Calculated properties

Cr4GaC2As [P-6m2] by r2SCAN => imaginary part of the dielectric constant due to interband transitions at 0.5 eV 25, imaginary part of the dielectric constant due to interband transitions at 0.75 eV 29, imaginary part of the dielectric constant due to interband transitions at 1 eV 28, imaginary part of the dielectric constant due to interband transitions at 1.25 eV 30, imaginary part of the dielectric constant due to interband transitions at 1.5 eV 27, imaginary part of the dielectric constant due to interband transitions at 2 eV 25
Ba2Ag4AuZn3 [P-4m2, no. 115] by r2SCAN => occupation n_3d per Zn atom 10, occupied Zn 3d band center relative to the Fermi level -7.50 eV
ZrTi5Zn6 [Immm] by r2SCAN => orbital-resolved DOS at EF for Zr 4d (eV⁻¹ per Zr atom) 0.26, orbital-resolved DOS at EF for Ti 3d (eV⁻¹ per Ti atom) 0.49, orbital-resolved DOS at EF for Zn 3d (eV⁻¹ per Zn atom) 0.007
Ba2YPdO6 [Fm-3m, no. 225] by r2SCAN => magnetization 0.080 T, spin polarization at EF -99 %
PbRuCl6 [C2/m] by r²SCAN+rVV10 shifted to the HSE06 gap => calculated absorption onset relative to the band gap 0.00 eV, optical absorption edge at 10 μm⁻¹ (direct transitions only) 2.41 eV, α_dir(589 nm) 0.00 per μm, maximum theoretical PV efficiency for a 0.5-micrometer-thick absorber (direct absorption only) 21.2 %
Y3RhPt2Zn3 [P-62m, no. 189] by r2SCAN => real dielectric function ε1(633 nm) -7.9, Im(ε) at 633 nm 13
HfCoRhAl [F-43m, no. 216] by r2SCAN => DOS at EF with SOC 0.28 per eV per atom, cohesion energy calculated with SO coupling 5.70 eV atom⁻¹
RuRh3Al4 [Pmmm, no. 47] by r2SCAN => shear modulus 128 GPa, E-modulus 322 GPa, Poisson's ratio (μ) 0.25, mass per unit volume 8.15 g cm⁻³, incompressibility K 218 GPa, universal anisotropic index 0.00
YCu3Si2 [C2/m, no. 12] by r2SCAN => atomic volume 15.2 Å³/atom
ordered Rb0.5Li0.5TbS2 [Cmcm, no. 63] by r²SCAN shifted to the HSE06 gap (remark: 4f levels left out) => optical absorption edge at 1 μm⁻¹ (direct transitions only) 3.22 eV, calculated absorption onset relative to the band gap 0.42 eV, optical absorption edge at 10 μm⁻¹ (direct transitions only) 3.77 eV, α_dir(589 nm) 0.00 per μm, maximum theoretical PV efficiency for a 0.5-micrometer-thick absorber (direct absorption only) 2.6 %
Y4RuPt [C2/c, no. 15] by r2SCAN => density of states at the Fermi level 0.97 per eV per atom
ilmenite-type ZnSnO3 [R-3] by r2SCAN => bandgap pressure coefficient αP 27.7 meV/GPa, calculated band-gap deformation potential dE_g/d ln V -4.60 eV, calculated volume deformation potential of the minimum direct band gap -4.38 eV, incompressibility K 166 GPa
La2Ru2Si2B [C2/m, no. 12] by r2SCAN => average Bader charge of La 1.55 e, average Bader charge of Ru -1.10 e, average Bader charge of Si -0.21 e, average Bader charge of B -0.47 e
Ca4Pt4Ge3 [C2/c, no. 15] by r2SCAN => average Bader charge of Ca 1.40 e, average Bader charge of Pt -1.32 e, average Bader charge of Ge -0.11 e
hexagonal Laves phase YRu2 by r2SCAN => hyperbolic window width 0.00 eV, interband ε2 averaged over 800–2500 nm 54
ordered Sr0.25Ca0.75SnO3 [Pm, no. 6] by r2SCAN => principal EFG component Vzz at the Sr site -5.07 ×10²¹ V/m², electric field gradient asymmetry η at the strontium nucleus 0.44, magnitude of CQ(Sr) 37.4 MHz, highest-frequency Sr NQR line 6.13 MHz
YZrAg6 [Pmm2, no. 25] by r2SCAN => reflectance at a wavelength of 450 nm 46 %, reflectance at a wavelength of 550 nm 51 %, reflectance at a wavelength of 633 nm 56 %, reflectance at a wavelength of 650 nm 56 %
Ta6NiGa2 [P-62m] by r2SCAN => intraband plasma frequency 3.07 eV, rms electron group velocity at EF 3.43 ×10⁵ m/s, interconnect figure of merit ρλ 19.9 ×10⁻¹⁶ Ω m², smallest intraband plasma frequency 1.66 eV, max. plasma freq. 4.77 eV, ρλ product along the best axis 8.57 ×10⁻¹⁶ Ω m²
CuSbAsO6 [C2/c, no. 15] by r²SCAN+U => antiferromagnetic-to-paramagnetic transition temperature 8.9 K, magnetic transition temperature from mean-field theory (MFT) 16 K, Weiss temperature θW -13 K, total magnon bandwidth W_mag 8.7 meV, speed of the fastest magnons 7.1 km/s, lowest magnon velocity 1.6 km/s
YMnO3 (yttrium manganate) [P21/m, no. 11] by r²SCAN+U => mean Bader basin volume V_Bader of Y 12.2 Å^3, mean Bader basin volume V_Bader of Mn 9.9 Å^3, mean Bader basin volume V_Bader of O 13.8 Å^3
La3Rh7Ge2 [R-3m, no. 166] by r2SCAN => E_f -0.78 eV atom⁻¹
Cs4AuSF [I4mm, no. 107] by r²SCAN+rVV10 => Cs–F nearest-neighbor distance 2.78 Å, Cs–S nearest-neighbor distance 3.38 Å, Cs–Au nearest-neighbor distance 3.53 Å
YBiCr2O8 [F222, no. 22] by r²SCAN+U => shear modulus 42.5 GPa, E-modulus 115 GPa, Poisson's ratio (μ) 0.35, mass per unit volume 5.37 g cm⁻³, incompressibility K 123 GPa, universal anisotropic index 3.2
ScHf2Ir9 [P4/mmm, no. 123] by r2SCAN => mean Bader basin volume V_Bader of Sc 8.7 Å^3, mean Bader basin volume V_Bader of Hf 10.8 Å^3, mean Bader basin volume V_Bader of Ir 16.9 Å^3